Simulation summary

Formula & Method & Remark & Reaction energy at infinite separation of the adsorbed species [eV] \\
\hline
BHF* → BF* + H* on Mo(321) & RPBE//rev-vdW-DF2 & not checked against measurements & -0.47 \\
the reaction CCHCHCHC* → CHCHCHC* + C* on Ru(10-11) & RPBE//rev-vdW-DF2 & not checked against measurements & -0.34 \\